{"compound": "BiO₆OsSc", "space_group": "P3̄1c, no. 163", "method": "r²SCAN", "average Bader charge of Bi [e]": 2.12, "average Bader charge of Sc [e]": 2.11, "average Bader charge of Os [e]": 2.52, "average Bader charge of O [e]": -1.12}
{"compound": "Ge₂PtTm", "space_group": "Immm, no. 71", "method": "r²SCAN", "average Bader charge of Tm [e]": 1.69, "average Bader charge of Pt [e]": -1.40, "average Bader charge of Ge [e]": -0.15}
{"compound": "Ce₂K₂MgSe₆", "space_group": "C2/m, no. 12", "method": "r2SCAN+rVV10", "average Bader charge of K [e]": 0.81, "average Bader charge of Ce [e]": 1.86, "average Bader charge of Mg [e]": 1.69, "average Bader charge of Se [e]": -1.17}
{"compound": "NiZn₁₁Zr", "space_group": "C2/m, no. 12", "method": "r²SCAN", "average Bader charge of Zr [e]": 1.48, "average Bader charge of Ni [e]": -0.46, "average Bader charge of Zn [e]": -0.09}
{"compound": "BNdRh₃", "space_group": "Pm3̄m, no. 221", "method": "r²SCAN", "average Bader charge of Nd [e]": 1.58, "average Bader charge of Rh [e]": -0.49, "average Bader charge of B [e]": -0.11}
{"compound": "AsAuK₂", "space_group": "Cmcm, no. 63", "method": "r2SCAN+rVV10", "average Bader charge of K [e]": 0.75, "average Bader charge of Au [e]": -0.55, "average Bader charge of As [e]": -0.96}
{"compound": "RbUIrO6", "space_group": "Imma", "method": "r²SCAN", "average Bader charge of Rb [e]": 0.92, "average Bader charge of U [e]": 3.00, "average Bader charge of Ir [e]": 2.20, "average Bader charge of O [e]": -1.02}
{"compound": "GaTe₃Y", "space_group": "Ama2, no. 40", "method": "r2SCAN+rVV10", "average Bader charge of Y [e]": 1.86, "average Bader charge of Ga [e]": 0.70, "average Bader charge of Te [e]": -0.85}